Computed values

a-InGaZnO4 (cooling rate 270 K/ps), O atom (bonded to 2 In, 1 Ga and 1 Zn; 2.45 Å from the defect) at an O vacancy holding one H (charge -1; as H on metal; the missing O was bonded to 1 In and 2 Ga; nearest metals Ga at 1.7 Å, Ga at 1.8 Å, In at 2.5 Å, Ga at 3.4 Å and Zn at 3.4 Å) by r2SCAN (remark: such values missed their lab check; a learned potential made the glass; metals trap two of the electrons, and in HSE06 such forms are almost never as stable as charge +1; includes a lasting rearrangement of the glass) -> C_Q(¹⁷O) 2.44 MHz, quadrupolar asymmetry parameter ηQ 0.43